DFT results

reaction Mo((CH3)3CN)2(N(CH3)2)2* → Mo((CH3)3CN)2(CH3NCH2)(N(CH3)2)* + H* on Mo(110) precovered with 1.1 (CH3)3CN per nm², surface cell area 1.75 nm² by optB88-vdW//rev-vdW-DF2 (remark: the same calculation in rev-vdW-DF2 missed its lab check on clean surfaces' barriers) → ETS relative to the gas-phase reactant -3.90 eV, ΔEa,app (covered − clean), with gas-phase reference states 0.30 eV
SiCl2(CH3)2(ads) → SiCl2CH3(ads) + CH3(ads) on Ru(0001) by RPBE//rev-vdW-DF2 (remark: the path may rise further; only an estimate, as no saddle converged; further bonds break past the saddle) → ETS relative to the gas-phase reactant 0.86 eV